First-principles data

Compound & Symmetry & System & Functional & Strain energy [meV atom⁻¹] & Stress along the uniaxial loading direction (positive for tension) [GPa] \\
\hline
strontium pyrotantalate (Sr$_{2}$Ta$_{2}$O$_{7}$) & Cmc2$_{1}$ & uniaxial [010] strain of -1.5% & GGA-PBEsol & 1.510 & -1.926 \\